Simulation summary

LAK on r2SCAN geometries run on amorphous InGaZnO4 (a-InGaZnO4), O atom (bonded to 1 In, 1 Ga and 1 Zn; 1.75 Å from the defect) at an O vacancy holding two H (charge 0; as one H on metal and a hydroxyl; the missing O was bonded to 3 In; nearest metals In at 2.0 Å, In at 2.1 Å, In at 2.3 Å, Zn at 3.0 Å and Zn at 3.2 Å) (remark: such values missed their lab check; a learned potential made the glass; it may ionize in a larger cell; includes a lasting rearrangement of the glass) finished: ¹⁷O quadrupolar coupling constant C_Q = 3.66 MHz